| Compound | Space group | System | Method | Remark | Result | measured |
|---|---|---|---|---|---|---|
| MgRh2Sn3 | R3m | - | DFT-r2SCAN | - | ρ_calc 7.87 g/cm3; decomposition energy (negative if stable) 1 meV/atom; E_coh 4.19 eV atom⁻¹; N(E_F) 0.49 per eV per atom | - |
| CoRhO3 | R3c, #161 | - | DFT-r2SCAN | - | E_form -1.1 eV atom⁻¹ | - |
| B2 CsH | - | - | DFT-HSE06 | - | theoretical minimum direct band gap 3.66 eV | CsH (Fm-3m): band gap 4.4 eV (at zero pressure) |
| BiSBr | Pnma, #62 | - | r²SCAN+rVV10 | - | ρ_calc 6.09 g/cm3; E_coh 2.98 eV atom⁻¹ | density 6.83 g/cm³ (298 K, X-ray) |
| ThPd3 | Pm-3m, #221 | - | DFT-r2SCAN | - | ρ_calc 12.38 g/cm3; decomposition energy (negative if stable) 42 meV/atom; E_coh 5.47 eV atom⁻¹; N(E_F) 0.38 per eV per atom | - |
| Cu4ZrS4 | P-42m, #111 | - | HSE06+D3 | - | mean atomic volume 18 Å³ per atom | - |
| CsLiZn2Sb2 | P-3m1 | - | DFT-r2SCAN | - | E_form -0.5 eV atom⁻¹ | - |
| PrNi2Bi2 | P4/nmm, #129 | - | DFT-r2SCAN | 4f moments left out | total magnetic moment per atom 0.0 Bohr magnetons per atom | - |
| EuGe2-type SrGe2(01-11) | - | - | DFT-PBE | - | work function Φ 3.7 eV | - |
| CaAu12Pb3Bi2 | P3m1, #156 | - | DFT-r2SCAN | - | E_form -0.2 eV atom⁻¹ | - |
| Mg3Cu2Sb3(010) | Imm2, #44 | differently terminated | DFT-r2SCAN | - | surface energy per unit area 0.8 J/m² | - |
| RbLaSe2 | R-3m, #166 | - | r²SCAN+rVV10 | - | E_form -2.1 eV atom⁻¹ | - |